crystal & space group & system & theory & result \\
\hline
Li3PSe3S & Cm & - & DFT (r2SCAN) & lowest optical phonon at the zone centre (negative if imaginary) 64.18 cm⁻¹; mean electronic relative permittivity 4.501; long-wavelength refractive index (mean over directions) 2.122 \\
hcp ruthenium & - & uniaxial ε_[0001] = +3%, ε$_{⊥}$ = 0 & hybrid DFT (HSE06) & lowest optical phonon at the zone centre (negative if imaginary) 190.2 cm⁻¹ \\
rhombohedral Cs$_{2}$Rb$_{2}$BeAsP & R3m, #160 & +1.5% (0001) biaxial strain & DFT-PBEsol & lowest optical phonon at the zone centre (negative if imaginary) 30.44 cm⁻¹ \\
monoclinic Cd$_{2}$Zr$_{3}$O$_{8}$ & C2/m, #12 & - & DFT (r2SCAN) & lowest optical phonon at the zone centre (negative if imaginary) 91.00 cm⁻¹; mean electronic relative permittivity 4.153; long-wavelength refractive index (mean over directions) 2.038 \\
rhombohedral ordered Sc$_{0.5}$In$_{0.5}$N & R3m, #160 & -1.5% (0001) biaxial strain & DFT (r2SCAN) & lowest optical phonon at the zone centre (negative if imaginary) 101.9 cm⁻¹; mean lattice thermal conductivity at 300 K 67.67 W/(m K); lattice thermal conductivity across the c axis at 300 K 80.54 W/(m K); lattice thermal conductivity along the c axis at 300 K 41.94 W/(m K); mean lattice thermal conductivity at 300 K with a single isotope of each element 68.03 W/(m K) \\
orthorhombic CsAg$_{2}$Cl$_{3}$ & Immm, #71 & - & hybrid DFT (HSE06) & lowest optical phonon at the zone centre (negative if imaginary) 32.52 cm⁻¹ \\
BeHgZn3S3Te2 & Cm & - & DFT (r2SCAN) & lowest optical phonon at the zone centre (negative if imaginary) 23.82 cm⁻¹ \\
orthorhombic BeCd$_{3}$Se$_{2}$Te$_{2}$ & Pmm2, #25 & - & DFT-PBEsol & lowest optical phonon at the zone centre (negative if imaginary) 29.01 cm⁻¹ \\
tetragonal Hf$_{4}$FeNi & P4/mmm, #123 & - & hybrid DFT (HSE06) & lowest optical phonon at the zone centre (negative if imaginary) 52.50 cm⁻¹ \\
tetragonal W$_{8}$Al$_{3}$C & P422, #89 & - & DFT-PBEsol & lowest optical phonon at the zone centre (negative if imaginary) 76.08 cm⁻¹ \\
rhombohedral Mg$_{2}$Zn$_{5}$O$_{7}$ & R3m, #160 & - & DFT-PBEsol & lowest optical phonon at the zone centre (negative if imaginary) 45.09 cm⁻¹ \\
irarsite (IrAsS) & P213 & - & r2SCAN+D3(BJ) & lowest optical phonon at the zone centre (negative if imaginary) 131.5 cm⁻¹; mean electronic relative permittivity 13.71; long-wavelength refractive index (mean over directions) 3.703; birefringence (extraordinary less ordinary index) 0.000 \\
monoclinic RbNaNb$_{2}$O$_{6}$ & Pm, #6 & cell parameters taken from KNaNb$_{2}$O$_{6}$ & DFT-PBEsol & lowest optical phonon at the zone centre (negative if imaginary) 25.73 cm⁻¹; mean electronic relative permittivity 5.577; long-wavelength refractive index (mean over directions) 2.362 \\
rhombohedral LaScIn$_{2}$O$_{6}$ & R-3, #148 & - & SevenNet-l3i5 (machine-learned potential) & lowest optical phonon at the zone centre (negative if imaginary) 96.74 cm⁻¹ \\
Ca10CuAg & I4/mmm & -1.2% biaxial strain in the (110) plane & DFT-PBEsol & lowest optical phonon at the zone centre (negative if imaginary) 50.46 cm⁻¹ \\
tetragonal AgAlSiSe$_{4}$ & I-4, #82 & - & DFT-PBEsol & lowest optical phonon at the zone centre (negative if imaginary) 51.53 cm⁻¹; mean electronic relative permittivity 7.587; mean lattice thermal conductivity at 300 K 2.415 W/(m K); lattice thermal conductivity across the c axis at 300 K 2.416 W/(m K); lattice thermal conductivity along the c axis at 300 K 2.414 W/(m K); mean lattice thermal conductivity at 300 K with a single isotope of each element 2.448 W/(m K) \\